Relaxed structures from a DFT study of interstitial C near the interface of SiO2 on 4H-SiC(1-100)

They can include metastable forms and reference structures, such as a clean host or a free molecule. Learned potentials proposed many of the starting structures, and made any amorphous part.

A periodic cell (C81H4O69Si112), relaxed in HSE06:
266
Lattice="12.3112 0 0 0 10.0772 0 -0.1149 0.7693 25.09" pbc="T T T"
Si 7.632 5.174 0.204
Si 4.542 5.276 0.186
C 7.771 7.078 0.213
C 1.493 7.182 0.238
C 4.618 7.192 0.153
H 3.044 10.034 0.186
Si 1.495 5.288 0.315
Si 10.759 5.151 0.364
C 10.749 7.045 0.372
Si 3.038 2.784 1.147
C 9.162 4.547 1.141
C 6.085 4.579 1.068
Si 3.064 7.762 1.131
Si 6.172 7.773 1.063
Si 6.105 2.693 1.155
Si 9.193 2.702 1.243
Si 12.303 2.654 1.174
C 0.002 4.54 1.181
C 3.046 4.679 1.195
Si 9.222 7.762 1.211
Si 12.288 7.762 1.192
C 3.051 9.631 1.207
C 12.241 9.642 1.208
C 6.175 9.657 1.175
C 9.199 9.658 1.199
Si 4.599 0.204 2.034
C 1.536 2.089 2.044
C 4.561 2.103 2.021
Si 1.507 0.196 2.053
Si 7.671 0.193 2.104
Si 10.731 0.19 2.11
C 7.641 2.089 2.08
C 10.751 2.085 2.084
Si 6.117 5.22 2.885
Si 9.188 5.216 2.925
C 3.06 7.141 2.921
C 6.154 7.119 2.86
C 12.292 7.104 2.949
Si 12.292 5.204 2.954
Si 3.052 5.254 2.956
C 9.214 7.112 2.958
Si 1.518 2.709 3.825
Si 4.578 2.713 3.808
Si 7.658 2.71 3.838
Si 10.748 2.707 3.843
C 1.518 4.599 3.848
C 4.591 4.604 3.812
C 7.651 4.598 3.809
C 10.735 4.595 3.821
Si 1.519 7.75 3.828
Si 7.669 7.739 3.818
Si 10.754 7.735 3.844
Si 4.608 7.755 3.787
C 1.505 9.637 3.829
C 4.6 9.643 3.812
C 7.673 9.627 3.856
C 10.742 9.624 3.863
Si 3.052 0.187 4.703
Si 6.128 0.19 4.713
Si 9.209 0.185 4.74
Si 12.286 0.187 4.728
C 3.049 2.083 4.704
C 6.118 2.083 4.696
C 9.206 2.083 4.721
C 12.287 2.085 4.715
Si 1.508 5.23 5.62
Si 4.59 5.23 5.587
Si 7.662 5.229 5.59
Si 10.74 5.229 5.599
C 1.514 7.123 5.61
C 4.6 7.127 5.574
C 7.67 7.121 5.593
C 10.749 7.119 5.613
Si 3.044 2.708 6.473
Si 6.126 2.707 6.461
Si 9.211 2.709 6.493
Si 12.278 2.71 6.486
C 3.054 4.599 6.496
C 6.122 4.595 6.465
C 9.207 4.598 6.483
C 12.27 4.599 6.499
Si -0.029 7.745 6.505
Si 3.06 7.745 6.483
Si 6.134 7.748 6.474
Si 9.209 7.746 6.492
C -0.029 9.633 6.5
C 3.047 9.633 6.48
C 6.132 9.635 6.482
C 9.215 9.635 6.506
C 4.589 2.08 7.324
C 1.498 2.082 7.357
C 7.665 2.083 7.35
C 10.752 2.091 7.395
Si 1.508 10.265 7.375
Si 4.589 10.263 7.353
Si 7.672 10.267 7.37
Si 10.753 10.269 7.396
Si 6.121 5.228 8.232
C 6.143 7.12 8.241
Si 3.052 5.226 8.282
Si 9.209 5.232 8.262
Si 12.26 5.229 8.282
C 3.06 7.12 8.268
C 9.21 7.124 8.267
C 12.272 7.122 8.289
Si 1.486 2.7 9.124
Si 4.592 2.708 9.075
Si 7.663 2.711 9.116
C 1.487 4.591 9.148
C 7.655 4.599 9.091
Si 4.62 7.734 9.138
Si 7.674 7.752 9.147
C 4.594 9.618 9.117
C 7.68 9.637 9.138
Si 10.752 2.716 9.183
C 4.607 4.597 9.163
C 10.727 4.609 9.21
Si 1.512 7.745 9.152
Si 10.729 7.751 9.184
C 1.5 9.632 9.153
C 10.757 9.641 9.173
C 3.051 2.048 9.905
C 6.108 2.073 9.948
C 9.195 2.083 10.011
Si 3.059 10.229 10.005
Si 6.127 10.268 9.983
Si 9.215 10.277 10.039
C -0.015 2.101 10.103
Si -0.023 10.273 10.083
Si 7.645 5.239 10.836
Si 1.478 5.238 10.915
C 1.515 7.128 10.928
C 4.662 7.116 10.921
C 7.677 7.138 10.93
Si 4.646 5.222 10.973
Si 10.714 5.261 11.017
C 10.705 7.154 10.992
Si 3.033 2.7 11.601
Si 6.065 2.679 11.699
C 3.031 4.588 11.733
C 6.135 9.683 11.746
Si 9.207 2.691 11.78
C 6.205 4.551 11.843
C 9.115 4.569 11.774
Si 3.108 7.697 11.768
Si -0.034 7.765 11.806
Si 6.17 7.81 11.819
C 3.072 9.57 11.787
C 9.217 9.701 11.826
Si -0.014 2.756 11.918
C -0.05 4.652 11.927
Si 9.166 7.825 11.872
C -0.021 9.629 11.879
C 1.613 2.052 12.646
C 4.513 2.094 12.577
C 7.602 2.126 12.618
Si 4.59 10.282 12.638
C 10.732 2.095 12.698
Si 1.567 10.223 12.687
Si 7.644 10.339 12.652
Si 10.756 10.302 12.778
O 8.692 4.946 13.128
O 3.283 6.922 13.218
O 12.234 7.103 13.304
Si 2.987 5.333 13.437
O 6.367 7.512 13.447
Si 7.152 4.445 13.504
O 8.948 7.578 13.503
Si 0.08 5.511 13.617
H 10.662 2.48 13.724
O 2.12 2.528 13.925
O 7.314 2.835 13.857
H 4.633 9.831 14.043
Si 3.76 2.777 14.112
O 1.564 5.249 14.18
O 1.731 9.717 14.218
O 7.593 9.741 14.168
O 3.997 4.4 14.31
Si 7.631 8.116 14.324
O 10.805 9.86 14.35
O 6.629 5.109 14.842
O 11.403 5.107 14.827
O 4.191 2.077 15.476
O 2.738 7.722 15.749
Si 1.724 8.995 15.662
O 7.592 7.858 15.919
O 0.19 8.548 15.93
Si 11.147 9.443 15.884
Si 11.34 4.713 16.395
Si 6.091 5.153 16.361
O 5.04 6.387 16.419
O 11.003 3.132 16.478
O 9.874 8.751 16.556
O 11.478 0.647 16.79
Si 3.954 7.5 16.809
O 2.253 10.076 16.762
Si 4.199 2.819 16.913
O 5.488 3.77 16.951
O 2.961 3.84 17.101
O 10.123 5.495 17.097
O 4.592 8.998 17.067
O 0.455 4.925 17.175
O 7.41 5.296 17.233
Si 8.447 8.412 17.221
Si 11.687 2.054 17.468
O 0.934 2.412 17.685
Si 3.569 10.118 17.714
Si 1.54 3.904 17.845
O 4.167 1.538 17.916
Si 8.777 5.59 17.988
O 7.716 9.692 17.962
O 3.263 7.065 18.214
O 8.631 7.196 18.313
O 11.775 7.952 18.822
O 11.057 2.173 18.942
O 8.855 4.446 19.15
O 3.194 9.541 19.189
O 1.84 4.252 19.395
Si 3.436 7.969 19.545
Si 7.932 10.313 19.481
O 9.499 9.964 19.65
O 7.801 1.896 19.751
O 4.957 7.767 20.024
C 11.804 8.155 20.018
Si 8.515 3.325 20.297
Si 11.252 2.213 20.544
O 6.979 9.424 20.491
O 2.343 7.489 20.611
Si 10.576 9.478 20.736
Si 1.278 4.259 20.906
O 11.467 0.707 21.106
O 9.868 2.862 21.063
O 0.198 3.074 21.056
O 0.534 5.676 21.149
Si 0.818 7.263 21.093
Si 6.142 8.122 21.051
O 7.007 6.768 21.273
O 7.75 4.238 21.434
O 9.637 8.961 21.936
O 2.498 4.046 21.981
Si 7.81 5.686 22.184
O 9.269 6.419 22.395
O 0.634 7.956 22.533
O 5.425 8.36 22.472
Si 9.376 7.896 23.088
O 2.93 9.01 23.152
Si 2.777 4.476 23.516
Si 4.473 8.941 23.615
O 7.31 5.493 23.727
Si 1.401 8.813 23.656
O 0.757 10.317 23.703
O 4.989 10.493 23.75
O 4.119 5.395 23.775
O 7.654 0.905 23.884
O 10.491 0.878 23.916
O 1.497 5.409 23.909
O 8.001 8.239 23.927
H 10.702 5.502 24.045
O 10.653 8.137 24.059
Si 11.979 1.047 24.586
Si 6.18 1.121 24.575
Si 9.072 1.215 24.627
O 2.875 3.244 24.6
O -0.092 2.661 24.786
O 5.965 2.728 24.767
O 9.083 2.834 24.834

A periodic cell (C81H4O69Si112, net moment 2 μB), relaxed in HSE06:
266
Lattice="12.3112 0 0 0 10.0772 0 -0.1149 0.7693 25.09" pbc="T T T"
Si 7.614 5.146 0.241
Si 4.51 5.277 0.219
C 7.714 7.058 0.236
C 1.467 7.175 0.244
C 4.57 7.186 0.224
H 3.017 10.017 0.188
Si 10.717 5.146 0.346
Si 1.463 5.287 0.329
C 10.694 7.04 0.317
Si 3.013 2.78 1.137
C 6.056 4.566 1.087
Si 6.137 7.761 1.103
Si 12.278 2.647 1.167
Si 6.078 2.678 1.156
C 9.145 4.54 1.166
C 12.274 4.536 1.172
C 3.014 4.671 1.208
Si 3.022 7.758 1.162
Si 9.187 7.751 1.203
Si 12.245 7.756 1.159
C 3.024 9.626 1.215
C 6.152 9.645 1.184
C 9.176 9.649 1.197
C 12.218 9.635 1.204
Si 9.174 2.694 1.25
Si 4.576 0.198 2.038
C 1.512 2.086 2.039
C 4.533 2.095 2.021
Si 1.48 0.192 2.052
Si 7.651 0.185 2.106
Si 10.709 0.181 2.108
C 7.619 2.081 2.081
C 10.732 2.076 2.086
Si 6.097 5.211 2.9
Si 9.174 5.21 2.937
Si 12.265 5.199 2.949
C 3.033 7.134 2.941
C 6.133 7.11 2.888
C 12.262 7.1 2.928
Si 3.029 5.248 2.967
C 9.196 7.106 2.955
Si 1.5 2.705 3.821
Si 4.558 2.706 3.808
Si 7.641 2.704 3.839
Si 10.733 2.701 3.844
C 1.494 4.595 3.847
C 4.571 4.597 3.821
C 7.636 4.591 3.817
C 10.72 4.589 3.828
Si 1.491 7.745 3.826
Si 4.587 7.749 3.8
Si 7.655 7.733 3.825
Si 10.736 7.731 3.838
C 1.487 9.633 3.828
C 4.583 9.637 3.816
C 7.659 9.621 3.858
C 10.727 9.619 3.861
Si 3.036 0.182 4.703
Si 6.114 0.186 4.714
Si 9.196 0.181 4.739
Si 12.271 0.184 4.727
C 3.031 2.079 4.704
C 6.101 2.079 4.696
C 9.191 2.078 4.722
C 12.273 2.08 4.716
Si 1.497 5.226 5.62
Si 4.581 5.226 5.593
Si 7.655 5.225 5.595
Si 10.734 5.225 5.603
C 1.501 7.12 5.608
C 4.591 7.122 5.582
C 7.666 7.117 5.597
C 10.743 7.115 5.61
Si 3.036 2.706 6.473
Si 6.118 2.705 6.461
Si 9.205 2.706 6.494
Si 12.272 2.707 6.486
C 3.045 4.596 6.497
C 6.115 4.592 6.469
C 9.201 4.595 6.486
C 12.264 4.596 6.502
Si 3.051 7.742 6.483
Si 6.13 7.746 6.475
Si 9.206 7.744 6.492
Si 12.276 7.743 6.503
C 3.042 9.631 6.479
C 6.127 9.633 6.482
C 9.211 9.632 6.506
C 12.278 9.631 6.498
C 4.583 2.079 7.326
C 1.493 2.08 7.358
C 7.659 2.081 7.351
C 10.747 2.089 7.394
Si 1.504 10.263 7.373
Si 4.585 10.261 7.352
Si 7.669 10.266 7.368
Si 10.751 10.268 7.394
Si 6.124 5.227 8.234
C 6.148 7.119 8.24
Si 3.055 5.225 8.282
Si 9.212 5.231 8.263
Si 12.264 5.228 8.282
C -0.033 7.12 8.285
C 3.064 7.119 8.268
C 9.217 7.124 8.265
Si 1.491 2.7 9.126
Si 4.595 2.708 9.077
Si 7.665 2.712 9.117
C 1.493 4.59 9.147
C 7.659 4.599 9.094
Si 1.518 7.745 9.149
Si 4.627 7.735 9.136
Si 7.68 7.752 9.143
C 1.509 9.632 9.149
C 4.601 9.619 9.115
C 7.686 9.638 9.137
Si 10.757 2.716 9.181
C 4.612 4.597 9.165
C 10.732 4.608 9.209
Si 10.739 7.752 9.178
C 10.767 9.641 9.171
C 3.057 2.05 9.91
C 6.112 2.076 9.953
C 9.2 2.084 10.008
Si 3.068 10.231 10.002
Si 6.134 10.269 9.983
Si 9.226 10.28 10.032
C -0.008 2.1 10.103
Si -0.009 10.273 10.078
Si 7.658 5.24 10.839
Si 1.494 5.239 10.912
C 1.531 7.129 10.925
C 4.68 7.118 10.918
C 7.693 7.139 10.922
Si 4.66 5.225 10.974
Si 10.729 5.262 11.012
C 10.727 7.156 10.98
Si 3.05 2.704 11.608
Si 6.078 2.684 11.706
C 3.048 4.591 11.732
C 6.153 9.684 11.745
Si 9.221 2.693 11.776
C 9.133 4.572 11.772
Si 3.125 7.701 11.76
Si -0.015 7.765 11.802
Si 6.19 7.811 11.817
Si 9.192 7.828 11.847
C 3.093 9.574 11.783
C 9.241 9.704 11.816
Si 0.001 2.758 11.917
C 6.221 4.558 11.855
C -0.032 4.653 11.919
C 0.012 9.63 11.874
C 4.528 2.098 12.591
C 7.618 2.129 12.617
Si 4.61 10.285 12.639
Si 7.668 10.342 12.642
C 1.63 2.062 12.653
C 10.747 2.094 12.695
Si 1.6 10.234 12.691
Si 10.79 10.301 12.76
O 8.717 4.94 13.128
O 3.303 6.927 13.207
O 12.244 7.102 13.3
Si 3.009 5.34 13.434
O 6.409 7.507 13.444
Si 7.18 4.447 13.518
O 8.998 7.571 13.472
Si 0.101 5.508 13.605
H 10.675 2.474 13.722
O 2.137 2.544 13.932
O 7.334 2.833 13.86
H 4.658 9.828 14.041
Si 3.778 2.789 14.13
O 1.586 5.263 14.175
O 7.635 9.737 14.153
O 1.821 9.769 14.231
O 4.021 4.414 14.313
Si 7.689 8.111 14.295
O 10.908 9.836 14.321
O 11.43 5.068 14.804
O 6.709 5.111 14.878
O 4.208 2.106 15.503
O 2.938 7.769 15.69
Si 1.891 9.018 15.661
Si 11.313 9.432 15.837
O 7.73 7.855 15.885
O 0.362 8.549 15.935
Si 11.411 4.727 16.387
Si 6.218 5.14 16.415
O 5.17 6.376 16.51
O 10.1 8.653 16.516
O 11.051 3.157 16.55
O 11.611 0.665 16.712
Si 4.083 7.511 16.822
O 2.412 10.051 16.809
Si 4.292 2.823 16.952
O 5.605 3.746 16.965
O 0.554 4.958 17.106
O 10.235 5.571 17.083
Si 8.625 8.46 17.13
O 4.756 8.982 17.121
O 3.088 3.876 17.194
O 7.542 5.276 17.29
Si 11.802 2.047 17.455
O 1.041 2.456 17.639
O 8.016 9.866 17.703
Si 1.618 3.956 17.837
Si 3.731 10.094 17.772
O 4.291 1.532 17.945
Si 8.91 5.689 18.004
O 3.259 7.083 18.152
O 8.725 7.292 18.275
O 11.221 2.057 18.948
O 3.366 9.493 19.242
Si 8.159 10.542 19.212
O 9.082 4.665 19.253
O 8.132 2.107 19.447
O 1.801 4.363 19.388
Si 3.106 7.909 19.53
O 9.627 9.925 19.57
O 1.629 7.729 20.099
C 6.814 9.84 20.217
Si 8.747 3.418 20.253
O 6.47 8.573 20.258
O 4.193 7.278 20.541
O 11.383 8.068 20.518
Si 11.385 2.118 20.552
Si 10.519 9.419 20.804
Si 1.225 4.332 20.895
O 10.048 2.872 21.043
O 0.326 2.998 21.054
O 0.345 5.692 21.102
Si 0.413 7.317 21.057
O 11.498 10.682 21.132
Si 5.62 7.546 21.213
O 6.487 6.211 21.379
O 7.894 4.103 21.467
O 2.47 4.189 21.955
O 9.431 9.106 21.959
Si 7.696 5.527 22.215
O 8.982 6.547 22.236
O 0.658 7.873 22.543
O 5.382 8.163 22.656
Si 9.189 7.955 23.042
O 2.909 8.991 23.16
Si 2.748 4.521 23.512
Si 1.377 8.778 23.647
Si 4.425 8.901 23.694
O 0.721 10.279 23.695
O 4.991 10.437 23.743
O 4.092 5.432 23.793
O 7.367 5.356 23.798
O 7.637 0.91 23.889
O 10.473 0.868 23.92
O 1.453 5.416 23.925
H 10.619 5.486 24.024
O 10.511 8.091 23.99
O 7.862 8.252 23.954
Si 11.961 1.034 24.581
Si 6.162 1.098 24.576
Si 9.055 1.214 24.628
O 2.856 3.269 24.58
O -0.105 2.649 24.78
O 5.927 2.703 24.772
O 9.075 2.832 24.84

A periodic cell (C81H4O69Si112, charge -1, net moment 1 μB), relaxed in HSE06:
266
Lattice="12.3112 0 0 0 10.0772 0 -0.1149 0.7693 25.09" pbc="T T T"
Si 7.632 5.181 0.192
Si 4.541 5.279 0.182
C 7.774 7.085 0.208
C 1.495 7.181 0.232
C 4.62 7.194 0.152
H 3.042 10.033 0.185
Si 1.496 5.29 0.31
Si 10.76 5.155 0.353
C 10.749 7.05 0.368
Si 3.04 2.788 1.143
C 6.087 4.583 1.069
C 9.163 4.551 1.138
Si 3.062 7.763 1.12
Si 6.174 7.775 1.057
Si -0.006 2.656 1.169
Si 6.106 2.699 1.154
Si 9.194 2.706 1.24
C 0.001 4.542 1.181
C 3.047 4.681 1.198
Si 9.223 7.764 1.206
Si 12.292 7.762 1.182
C 3.052 9.633 1.208
C 12.244 9.643 1.208
C 6.175 9.66 1.177
C 9.199 9.66 1.199
Si 1.507 0.198 2.048
Si 4.6 0.207 2.031
C 1.538 2.092 2.045
C 4.563 2.106 2.023
Si 7.673 0.195 2.101
Si 10.733 0.191 2.104
C 7.643 2.092 2.081
C 10.753 2.087 2.083
Si 6.118 5.223 2.881
Si 9.189 5.219 2.918
Si 12.293 5.207 2.949
C 3.061 7.144 2.919
C 6.155 7.122 2.86
C 12.293 7.106 2.947
Si 3.053 5.258 2.953
C 9.216 7.114 2.958
Si 1.52 2.712 3.821
Si 4.579 2.715 3.806
Si 7.659 2.712 3.836
Si 10.749 2.709 3.839
C 1.519 4.602 3.848
C 4.593 4.606 3.813
C 7.653 4.6 3.808
C 10.736 4.597 3.82
Si 7.67 7.74 3.815
Si 10.756 7.737 3.839
Si 1.52 7.751 3.824
Si 4.609 7.757 3.783
C 1.507 9.639 3.829
C 4.601 9.645 3.812
C 7.675 9.629 3.856
C 10.743 9.626 3.862
Si 3.053 0.189 4.701
Si 6.13 0.192 4.711
Si 9.211 0.187 4.737
Si 12.287 0.189 4.725
C 3.05 2.085 4.705
C 6.119 2.086 4.697
C 9.208 2.085 4.721
C 12.288 2.087 4.715
Si 1.509 5.231 5.618
Si 4.592 5.232 5.585
Si 7.664 5.231 5.587
Si 10.741 5.23 5.596
C 1.515 7.125 5.61
C 4.601 7.129 5.574
C 7.671 7.123 5.593
C 10.751 7.12 5.613
Si 3.045 2.71 6.472
Si 6.128 2.709 6.46
Si 9.213 2.71 6.492
Si 12.279 2.711 6.484
C 3.055 4.601 6.497
C 6.124 4.597 6.465
C 9.209 4.6 6.483
C 12.271 4.601 6.499
Si -0.028 7.746 6.504
Si 3.061 7.746 6.482
Si 6.136 7.75 6.472
Si 9.211 7.748 6.491
C -0.027 9.635 6.499
C 3.049 9.635 6.48
C 6.134 9.637 6.482
C 9.217 9.636 6.506
C 4.59 2.082 7.324
C 1.499 2.084 7.357
C 7.667 2.085 7.351
C 10.753 2.093 7.396
Si 1.509 10.266 7.375
Si 4.59 10.264 7.352
Si 7.674 10.268 7.369
Si 10.754 10.27 7.397
Si 6.123 5.229 8.231
C 6.145 7.121 8.241
Si 3.053 5.227 8.281
Si 9.211 5.233 8.262
Si 12.261 5.23 8.282
C -0.038 7.123 8.289
C 3.061 7.121 8.268
C 9.212 7.126 8.267
Si 1.487 2.701 9.125
Si 4.593 2.709 9.075
Si 7.665 2.713 9.117
C 1.488 4.592 9.148
C 7.657 4.6 9.092
Si 4.621 7.736 9.138
Si 7.675 7.753 9.148
C 4.596 9.62 9.115
C 7.682 9.638 9.138
Si 10.754 2.717 9.183
C 4.608 4.598 9.162
C 10.728 4.61 9.211
Si 1.513 7.746 9.154
Si 10.73 7.752 9.187
C 1.501 9.633 9.153
C 10.759 9.642 9.174
C 3.053 2.049 9.905
C 6.11 2.074 9.947
C 9.197 2.084 10.012
Si 3.06 10.23 10.005
Si 6.129 10.269 9.983
Si 9.218 10.278 10.042
C -0.013 2.1 10.103
Si -0.021 10.272 10.087
Si 7.646 5.239 10.838
Si 1.478 5.238 10.918
C 1.515 7.128 10.929
C 4.664 7.117 10.92
C 7.678 7.138 10.93
Si 4.647 5.223 10.973
Si 10.716 5.261 11.02
C 10.705 7.155 10.994
Si 3.035 2.7 11.604
Si 6.066 2.68 11.7
C 3.033 4.589 11.731
C 6.137 9.684 11.743
Si 9.209 2.691 11.782
C 6.206 4.552 11.843
C 9.116 4.57 11.775
Si 3.11 7.698 11.768
Si -0.034 7.763 11.811
Si 6.172 7.811 11.821
C 3.074 9.57 11.784
C 9.221 9.702 11.828
Si -0.013 2.755 11.92
C -0.048 4.651 11.927
Si 9.165 7.827 11.878
C -0.018 9.628 11.882
C 1.615 2.05 12.646
C 4.514 2.094 12.577
C 7.603 2.127 12.616
Si 4.593 10.282 12.638
C 10.734 2.095 12.699
Si 1.571 10.219 12.696
Si 7.647 10.339 12.653
Si 10.761 10.3 12.792
O 8.69 4.947 13.127
O 3.287 6.923 13.215
O 12.229 7.096 13.304
Si 2.99 5.334 13.438
O 6.368 7.516 13.446
Si 7.151 4.447 13.511
O 8.943 7.581 13.505
Si 0.077 5.504 13.628
H 10.666 2.482 13.725
O 2.123 2.531 13.922
O 7.314 2.834 13.854
H 4.637 9.829 14.041
Si 3.762 2.776 14.117
O 1.567 5.25 14.176
O 1.751 9.708 14.217
O 7.591 9.745 14.165
O 4.001 4.399 14.303
Si 7.628 8.119 14.337
O 10.82 9.864 14.356
O 6.619 5.108 14.842
O 11.406 5.083 14.827
O 4.199 2.074 15.473
Si 1.728 8.988 15.673
O 2.745 7.716 15.753
O 7.572 7.865 15.925
O 0.193 8.543 15.908
Si 11.149 9.432 15.905
Si 11.336 4.702 16.409
Si 6.091 5.151 16.372
O 5.038 6.382 16.422
O 10.999 3.12 16.495
O 9.845 8.747 16.509
O 11.471 0.641 16.798
Si 3.954 7.496 16.828
O 2.259 10.076 16.758
Si 4.194 2.811 16.919
O 5.482 3.765 16.949
O 2.952 3.825 17.089
O 10.102 5.485 17.069
O 4.592 8.996 17.069
O 0.459 4.909 17.166
O 7.415 5.28 17.229
Si 8.446 8.418 17.233
Si 11.681 2.041 17.495
O 0.932 2.399 17.687
Si 3.565 10.106 17.729
O 4.167 1.53 17.916
Si 1.536 3.892 17.853
Si 8.781 5.594 17.993
O 7.724 9.703 17.965
O 3.266 7.06 18.225
O 8.6 7.193 18.305
O 11.632 7.812 18.755
O 11.057 2.172 18.964
O 8.853 4.451 19.15
O 3.188 9.534 19.196
O 1.854 4.234 19.394
Si 7.972 10.309 19.496
Si 3.399 7.956 19.575
O 9.523 9.95 19.647
O 7.823 1.898 19.766
O 4.937 7.777 20.039
C 11.766 8.127 20.009
Si 8.532 3.332 20.305
O 6.979 9.428 20.485
Si 11.254 2.199 20.575
O 2.324 7.46 20.63
Si 10.645 9.412 20.703
Si 1.272 4.273 20.905
Si 0.721 7.305 21.019
Si 6.138 8.131 21.041
O 9.884 2.903 21.078
O 0.212 3.066 21.06
O 11.423 0.719 21.162
O 0.553 5.677 21.155
O 6.997 6.773 21.27
O 7.753 4.249 21.436
O 9.626 9.018 21.944
O 2.507 4.032 21.98
Si 7.812 5.7 22.179
O 9.258 6.436 22.418
O 0.628 7.931 22.532
O 5.441 8.373 22.479
Si 9.384 7.934 23.062
O 2.932 9.015 23.156
Si 2.775 4.472 23.504
Si 1.391 8.798 23.62
Si 4.472 8.944 23.606
O 7.296 5.497 23.724
O 0.769 10.315 23.711
O 4.116 5.394 23.779
O 4.982 10.5 23.758
O 7.651 0.914 23.887
O 10.495 0.884 23.929
O 1.494 5.39 23.921
O 8.008 8.262 23.934
H 10.707 5.498 24.038
O 10.652 8.15 24.063
Si 11.987 1.045 24.577
Si 6.179 1.126 24.574
Si 9.073 1.217 24.622
O 2.886 3.244 24.603
O -0.084 2.661 24.788
O 5.964 2.732 24.771
O 9.081 2.837 24.834
